Computed values

Task: estimate the LAK on r2SCAN geometries result for an O atom (bonded to 3 Ga; 2.85 Å from the defect) at interstitial H (charge +1; as a hydroxyl; nearest metals Ga at 2.3 Å, Ga at 2.5 Å, Ga at 2.6 Å, Ga at 3.0 Å and Ga at 3.2 Å) in amorphous In-Ga oxide (In:Ga = 1:5) (remark: such values missed their lab check; a learned potential made the glass).
Answer: ¹⁷O quadrupolar coupling constant C_Q 5.12 MHz

Task: estimate the r2SCAN result for an O atom (bonded to 2 In, 1 Ga and 1 Zn; 2.26 Å from the defect) at an O vacancy (charge +2; the missing O was bonded to 2 In, 1 Ga and 1 Zn; nearest metals Ga at 1.6 Å, Zn at 1.9 Å, In at 2.5 Å, In at 2.7 Å and In at 3.3 Å) in a-In–Ga–Zn–O with cation ratio In:Ga:Zn = 2:1:2 (remark: such values missed their lab check; a learned potential made the glass; includes a lasting rearrangement of the glass; the sign means little, as η is near 1).
Answer: ¹⁷O quadrupolar coupling constant C_Q -3.46 MHz and EFG asymmetry parameter η 0.99

Task: estimate the LAK on r2SCAN geometries result for an O atom (bonded to 4 In at 2.15 to 2.22 Å) in amorphous In-Ga-Zn oxide (In:Ga:Zn = 5:1:3) (defect-free, quenched sample 5) (remark: such values missed their lab check; a learned potential made the glass).
Answer: ¹⁷O quadrupolar coupling constant C_Q 3.25 MHz

Q: What does r2SCAN give for an O atom (bonded to 1 Ga and 3 Zn; 3.19 Å from the defect) at an O vacancy (charge +2; the missing O was bonded to 2 Ga and 1 Zn; nearest metals Ga at 1.8 Å, Zn at 1.9 Å, Ga at 2.7 Å, In at 3.1 Å and Zn at 3.1 Å) in a-In–Ga–Zn–O with cation ratio In:Ga:Zn = 1:3:6 (remark: such values missed their lab check; a learned potential made the glass; the sign means little, as η is near 1)?
A: The ¹⁷O quadrupolar coupling constant C_Q is -4.53 MHz and the EFG asymmetry parameter η is 0.95.

Q: What does LAK on r2SCAN geometries give for an O atom (bonded to 1 In and 3 Zn at 1.90 to 2.58 Å) in a-In–Ga–Zn–O with cation ratio In:Ga:Zn = 1:1:2 (quenched, defect-free, sample ID 7) (remark: such values missed their lab check; a learned potential made the glass)?
A: The ¹⁷O quadrupolar coupling constant C_Q is 1.57 MHz.

Q: What does HSE06 on r2SCAN geometries give for an O atom (bonded to 1 Ga and 2 Zn; 2.76 Å from the defect) at an O vacancy holding two H (charge +2; as one H on metal and a hydroxyl; the missing O was bonded to 2 Ga and 2 Zn; nearest metals Ga at 1.7 Å, Ga at 2.3 Å, Zn at 2.4 Å, Zn at 2.5 Å and Ga at 3.5 Å) in a-Ga-Zn-O (cation ratio Ga:Zn = 2:1) (remark: such values missed their lab check; a learned potential made the glass)?
A: The ¹⁷O quadrupolar coupling constant C_Q is -4.74 MHz.

Q: What does r2SCAN with semicore states give for an O atom (bonded to 1 Ga and 2 Zn at 1.82 to 1.96 Å) in a-In–Ga–Zn–O with cation ratio In:Ga:Zn = 1:1:4 (quenched, defect-free, sample ID 6) (remark: such values missed their lab check; a learned potential made the glass)?
A: The ¹⁷O quadrupolar coupling constant C_Q is 4.39 MHz.

Task: estimate the LAK on r2SCAN geometries result for an O atom (bonded to 3 In and 1 Ga at 2.09 to 2.23 Å) in a-In–Ga–Zn–O with cation ratio In:Ga:Zn = 5:1:6 (quenched, defect-free, sample ID 6) (remark: such values missed their lab check; a learned potential made the glass).
Answer: ¹⁷O quadrupolar coupling constant C_Q -2.06 MHz